DFT results

| formula | symmetry | system | method | remark | result |
|---|---|---|---|---|---|
| ZnGaInO₄ | #10 | Ir-for-Ga substitution, cation-ordered structure, total magnetic moment 0 μB for q = +2 and 1 μB for q = +1 | HISS + one-dimensional multiphonon theory with HSE06 coupling | such values missed their lab check badly, and real capture can be far faster | σ_p(T = 300 K) for direct multiphonon capture of a hole at a defect of charge +1 5.6e-19 cm² |
| baddeleyite-type HfO₂ | - | Os-for-Hf substitution, spin state with total moment 1 μB for defect charge -3 and 0 μB for defect charge -4, metastable form of the defect at charge -3 | r2SCAN + one-dimensional multiphonon theory with HSE06 coupling | one charge is never the lowest (negative U); the repulsion is overstated; such values missed their lab check badly, and real capture can be far faster | direct multiphonon electron capture cross-section at 300 K, charge state -3 1.5e-20 cm² |
| 4H-SiC | #186 | W-for-Si substitution, Si(k) site, total magnetization 1 μ_B (q = +1) and 2 μ_B (q = 0) | DD-r2SCAN + one-dimensional multiphonon theory with HSE06 coupling | other routes probably dominate; such values missed their lab check badly, and real capture can be far faster | direct multiphonon electron capture cross-section at 300 K, charge state +1 3.7e-22 cm² |
| GaN | - | As-for-Ga substitution, total magnetic moment 0 μB for q = +2 and 1 μB for q = +1 | HISS + one-dimensional multiphonon theory with HSE06 coupling | one charge is never the lowest (negative U); other routes probably dominate; such values missed their lab check badly, and real capture can be far faster | σ_p(T = 300 K) for direct multiphonon capture of a hole at a defect of charge +1 1.6e-24 cm² |
| diamond (C) | - | substitutional Cu, total magnetic moment 2 μB for q = +1 and 3 μB for q = 0 | HISS + one-dimensional multiphonon theory with HSE06 coupling | the spin is unsure; from an extrapolated curve; other routes probably dominate; such values missed their lab check badly, and real capture can be far faster | σ_p(T = 300 K) for direct multiphonon capture of a hole at a defect of charge 0 8.3e-22 cm² |
| β-Si₃N₄ | - | Si on the N site, N site in a shell of 3 Si, mean radius 1.74 Å, charge states 0 and -1 with net moments of 1 μB and 0 μB respectively, the 0 state being metastable | r2SCAN + one-dimensional multiphonon theory with HSE06 coupling | one charge is never the lowest (negative U); such values missed their lab check badly, and real capture can be far faster | direct multiphonon electron capture cross-section at 300 K, charge state 0 6.6e-23 cm² |
| Si | - | Y at an interstitial site, total magnetic moment 0 μB for q = +3 and 1 μB for q = +2 | DD-r2SCAN + one-dimensional multiphonon theory with HSE06 coupling | other routes probably dominate; such values missed their lab check badly, and real capture can be far faster | σ_p(T = 300 K) for direct multiphonon capture of a hole at a defect of charge +2 1.8e-19 cm² |
| beta-Ga₂O₃ | #12 | As-for-O substitution, O site in a shell of 3 Ga, mean radius 1.91 Å, charge states +2 and +1 with net moments of 1 μB and 0 μB respectively, the +1 state being metastable | r2SCAN + one-dimensional multiphonon theory with HSE06 coupling | one charge is never the lowest (negative U); other routes probably dominate; depends on where the coupling is taken; such values missed their lab check badly, and real capture can be far faster | direct multiphonon electron capture cross-section at 300 K, charge state +2 1.3e-15 cm² |
| ZnO | - | K-for-Zn substitution, total magnetic moment 1 μB for q = 0 and 0 μB for q = -1 | HISS + one-dimensional multiphonon theory with HSE06 coupling | near or past the s-wave limit, so it only shows fast capture; such values missed their lab check badly, and real capture can be far faster | σ_p(T = 300 K) for direct multiphonon capture of a hole at a defect of charge -1 5.6e-13 cm² |
| AlN | - | Zn-for-Al substitution, total magnetic moment 2 μB for q = +1 and 1 μB for q = 0 | DD-r2SCAN + one-dimensional multiphonon theory with HSE06 coupling | such values missed their lab check badly, and real capture can be far faster | σ_p(T = 300 K) for direct multiphonon capture of a hole at a defect of charge 0 6.7e-16 cm² |
| alpha-quartz SiO₂ | - | Mg-for-Si substitution next to H at an interstitial site, spin state with total moment 0 μB for defect charge +1 and 1 μB for defect charge 0, metastable form of the defect at charge 0 | HISS + one-dimensional multiphonon theory with HSE06 coupling | it has rearranged away from the named sites; a lower electronic state was found; one vibration describes it poorly; from an extrapolated curve; other routes probably dominate; such values missed their lab check badly, and real capture can be far faster | direct multiphonon electron capture cross-section at 300 K, charge state +1 2.9e-15 cm² |
| sinoite (Si₂N₂O) | - | O vacancy, total magnetic moment 0 μB for q = 0 and 1 μB for q = -1 | r2SCAN + one-dimensional multiphonon theory with HSE06 coupling | such values missed their lab check badly, and real capture can be far faster | direct multiphonon electron capture cross-section at 300 K, charge state 0 2.1e-16 cm² |
| monoclinic ZrO2 | P21/c | Co on Zr's site, net spin 5 μB at charge +2 and 4 μB at charge +1 | DD-r2SCAN + one-dimensional multiphonon theory with HSE06 coupling | the same atoms are lower as another defect; the spin is unsure; the host also self-traps holes; from an extrapolated curve; such values missed their lab check badly, and real capture can be far faster | σ_p(T = 300 K) for direct multiphonon capture of a hole at a defect of charge +1 1.5e-17 cm² |